## AgIrLa₃ [#2]
DFT-r2SCAN results
resistivity times mean free path along worst axis: 28.5 ×10⁻¹⁶ Ω m²

## Ca₄Sr₅ [#139]
DFT-r2SCAN results
resistivity times mean free path along worst axis: 24.0 ×10⁻¹⁶ Ω m²
spin polarisation of current: -2 %

## VTiSi₂As₂ [#99]
DFT-r2SCAN results
resistivity times mean free path along worst axis: 53.3 ×10⁻¹⁶ Ω m²

## Pt2HfSn [Cmcm]
DFT-r2SCAN results
resistivity times mean free path along worst axis: 24.6 ×10⁻¹⁶ Ω m²

## Ni₁₅Co₂La₂ [#166]
DFT-r2SCAN results
resistivity times mean free path along worst axis: 17.5 ×10⁻¹⁶ Ω m²
spin polarisation of current: 54 %

## Au₂Ag₂Cu₇ [#2]
DFT-r2SCAN results
resistivity times mean free path along worst axis: 11.7 ×10⁻¹⁶ Ω m²

## Sr₂N (distrontium nitride) [#166]
r2SCAN+rVV10 results
resistivity times mean free path along worst axis: 254 ×10⁻¹⁶ Ω m²

## ordered NbGa₁.₅Al₁.₅ [#115]
DFT-r2SCAN results
resistivity times mean free path along worst axis: 143 ×10⁻¹⁶ Ω m²

## Nb₅Ti₂ [#139]
DFT-r2SCAN results
resistivity times mean free path along worst axis: 18.8 ×10⁻¹⁶ Ω m²

## Ba4IrAg [C2/c]
DFT-r2SCAN results
resistivity times mean free path along worst axis: 71.7 ×10⁻¹⁶ Ω m²

## KZr2F8 [C2/m]
DFT-r2SCAN results
resistivity times mean free path along worst axis: 522 ×10⁻¹⁶ Ω m²
spin polarisation of current: 100 %

## BiAu₂Ca₂Sb [#6]
r2SCAN+rVV10 results
resistivity times mean free path along worst axis: 348 ×10⁻¹⁶ Ω m²

## Rh₆YSi₄ [#187]
DFT-r2SCAN results
resistivity times mean free path along worst axis: 21.3 ×10⁻¹⁶ Ω m²

## SnZr₄Te₅ [#12]
r2SCAN+rVV10 results
resistivity times mean free path along worst axis: 66.3 ×10⁻¹⁶ Ω m²

## BiAu₃Sb [#2]
DFT-r2SCAN results
resistivity times mean free path along worst axis: 16.9 ×10⁻¹⁶ Ω m²

## PdCa₃ [#63]
DFT-r2SCAN results
resistivity times mean free path along worst axis: 40.5 ×10⁻¹⁶ Ω m²